Computed values

at 0 K, r2SCAN gives Ag1 In1 S1 Te1 (space group #24) a largest linear electro-optic coefficient at constant strain of 5.45 pm/V, a maximum clamped n³r/ε (ε along the applied field) of 11.01 pm/V and a maximum clamped electro-optic figure of merit n³r of 127.0 pm/V.